DFT results

When ZrMo2O8 (P-3m1) (+2% uniaxial strain along [1-100]) is calculated with rev-vdW-DF2 (remark: doubtful), the hole mass (harmonic mean over directions) is 2.885 m_e.
When Sc3BN4 (Imm2) is calculated with DFT-PBEsol, the hole mass (harmonic mean over directions) is 0.689 m_e.
We ran TASK on In5As3S3 (Pmm2) and found that its hole mass (harmonic mean over directions) is 0.254 m_e.
We ran r2SCAN+D3(BJ) on C6H4F8N2O6 (P-1) (under an applied pressure of 0.5 GPa) (remark: doubtful) and found that its hole mass (harmonic mean over directions) is 4.828 m_e.
When C16H11IO (P1) is calculated with r2SCAN+D3(BJ), the hole mass (harmonic mean over directions) is 2.393 m_e.
We ran DFT-r2SCAN on CsLaTe2 (P63/mmc) and found that its hole mass (harmonic mean over directions) is 0.695 m_e, its shear modulus (Hill average) is 14.32 GPa, its Young's modulus (Hill average) is 36.27 GPa, its elastic constant C11 is 43.61 GPa and its elastic constant C12 is 17.30 GPa.
When Cd5Zn2Se7 (R3m) (+1% (0001) biaxial strain) is calculated with DFT-r2SCAN, the hole mass (harmonic mean over directions) is 0.280 m_e, the energy relative to the unstrained cell is 1.310 meV/atom and the mean in-plane stress, positive in tension is 0.895 GPa.
When GaSF (P3m1) (at 2 GPa) is calculated with rVV10, the hole mass (harmonic mean over directions) is 1.649 m_e.
We ran DFT-r2SCAN on Ga7N2P2As3 (Cm) and found that its hole mass (harmonic mean over directions) is 0.161 m_e.
When CuScTe2 (P-4m2) is calculated with TASK, the hole mass (harmonic mean over directions) is 0.633 m_e.
When Ge2Sn2Se3Te (Amm2) is calculated with rVV10, the hole mass (harmonic mean over directions) is 0.139 m_e.
We ran r2SCAN+rVV10 on PbGe2Cl6 (C2/m) (-1% strain applied along the [100] axis) and found that its hole mass (harmonic mean over directions) is 2.469 m_e.
We ran TASK on C8H18N2Te4 (C2/m) (at 0.5 GPa) and found that its hole mass (harmonic mean over directions) is 2.272 m_e.
We ran WC on lithium gallium nitride (Li3GaN2) (Ia-3) (-3% (110) biaxial strain) and found that its hole mass (harmonic mean over directions) is 0.707 m_e.
We ran DFT-r2SCAN on Mg4SnSiO8 (P3m1) (-1% strain applied along the [1-100] axis) and found that its hole mass (harmonic mean over directions) is 3.713 m_e, its energy relative to the unstrained cell is 0.397 meV/atom and its uniaxial stress, positive in tension is -1.054 GPa.
We ran HSE06+D3(BJ) on C4H4GaI3N2 (P-1) (-2.4% (010) biaxial strain) (remark: doubtful) and found that its hole mass (harmonic mean over directions) is 1.702 m_e.